Task: estimate the DD-r²SCANH with spin-orbit coupling result for NbVO2(PO4)2 (space group P4/n).
Answer: bandgap difference (lowest direct − fundamental, DD-r2SCANH) 0.00 eV

Q: What does DD-r²SCANH with spin-orbit coupling give for hexagonal yttrium oxysulfide (space group P-3m1)?
A: The bandgap difference (lowest direct − fundamental, DD-r2SCANH) is 0.24 eV.

Task: estimate the DD-r²SCANH with spin-orbit coupling result for Li4Pb2Si3O12 (space group R-3c).
Answer: bandgap difference (lowest direct − fundamental, DD-r2SCANH) 0.00 eV

Q: What does DD-r²SCANH with spin-orbit coupling give for KHgAsO4 (space group Fdd2)?
A: The bandgap difference (lowest direct − fundamental, DD-r2SCANH) is 0.37 eV.